compound; space group; system; functional; remark; energy of formation [eV]
ZnRh2O4 spinel; -; neutral Rh_Zn center, relative to the pure elements, supercell of 56 atoms; SevenNet-l3i5 (machine-learned potential); -; 3.32
GaAlN2; Cm; neutral Cu interstitial, 36-atom cell, from the pure elements; PBE+D3(BJ); doubtful: it includes the strain energy of another functional's geometry; 6.37
ordered PbS0.5Se0.5; R-3m, no. 166; neutral V_S center, relative to the pure elements, supercell of 28 atoms; PET-MAD-S 1.6 (machine-learned potential); -; 2.79
GeSi2; C2/m; neutral H interstitial, 36-atom cell, Ge-rich; PW91; doubtful: it includes the strain energy of another functional's geometry; 1.44
Nb2Cr2CN; P2_1/m, no. 11; neutral H_i center, relative to the pure elements, supercell of 24 atoms; MACE-MPA-0 (machine-learned potential); -; -0.14
ordered In0.5GaAl0.5O3; Cm, no. 8; neutral V_O center (next to 2 Al, 1 Ga and 1 In), relative to the pure elements, supercell of 30 atoms; GGA-PBEsol; -; 4.42
NaInOS; Pmm2; neutral In-on-Na antisite, 32-atom cell, from the pure elements; GGA-PBEsol; doubtful: it includes the strain energy of another functional's geometry; 1.42
In2GaN3; C2/m, no. 12; neutral V_Ga center, 24-atom supercell under +2.25% (10-10) biaxial strain ({211} of the parent cubic lattice), pure-element chemical potentials; DFT-LDA; -; 5.09
ordered Hf0.5Zr0.5O2; P-4m2, no. 115; neutral Zr_i center, relative to the pure elements, supercell of 24 atoms; GGA-PBE; doubtful: it includes the strain energy of another functional's geometry; 4.44
C15 ZrMo2; -; neutral V_Mo center, supercell of 24 atoms, under molybdenum-rich conditions; PET-OMAD-S (machine-learned potential); -; 2.87
chalcopyrite CuGaTe2; -; neutral Te_Cu center, relative to the pure elements, supercell of 32 atoms; r²SCAN; doubtful: it includes the strain energy of another functional's geometry; 2.47
AgAlTe2; R-3m; neutral Te vacancy, 52-atom cell, from the pure elements; PET-OMAD-S (machine-learned potential); -; 1.53